Task: estimate the r2SCAN with semicore states result for a Zn atom (bonded to 4 O at 1.96 to 2.00 Å) in InGaZnO4 (amorphous, low density, 5.24 g/cm³) (defect-free quenched configuration #2) (remark: such values missed their lab check; a learned potential made the glass).
Answer: quadrupole coupling C_Q of ⁶⁷Zn 27.1 MHz

Task: estimate the transition-state theory on r2SCAN+rVV10 result for the reaction O-H* + MoO2Cl2 → O-MoO2Cl* + HCl at a full inhibitor layer of aniline (bound by aniline + OH* → C6H6N* + H2O; 2.3 per nm²), less one molecule per cell, on hydroxylated monoclinic ZrO2(-111), with 4.5 bridging OH per nm² (1.33 nm² cell, gas at 10 Pa) (remark: not checked against measurements; no saddle was found; the products lie above the transition state; with estimated vibrations).
Answer: log10 of the net rate per site in s⁻¹, ignoring competing reactions (250 °C) 4.0, log10 of the net rate per site in s⁻¹, ignoring competing reactions (400 °C) 4.2 and log10 of the net rate per site in s⁻¹, ignoring competing reactions (550 °C) 4.1

Q: What does CCSD(T) with measured sublimation enthalpies and rev-vdW-DF2's formation energy of the solid give for the reaction Ti(N(CH3)2)2Cl2(g) + 4 Al(CH3)2Cl(g) + 3/2 H2(g) → TiAl(s) + 3 Al(CH3)Cl2(g) + 2 CH3NCH2(g) + 5 CH4(g)?
A: The reaction enthalpy at 298 K is -0.04 eV.

Q: What does r2SCAN+rVV10 give for perovskite SrTiO3:Ba (1 Ba_Sr per 4 f.u.) (Pm phase, (110) thin film with 0% in-plane biaxial strain) (remark: not checked against measurements; for one orientation of the dopants)?
A: The mean bond length of Ba is 2.797 Å, the shortest bond of Ba is 2.740 Å, the effective coordination number of Ba is 12.0, the largest displacement of Ba from its ideal site is 0.05 Å, the mean bond length of Sr is 2.764 Å and the shortest bond of Sr is 2.690 Å.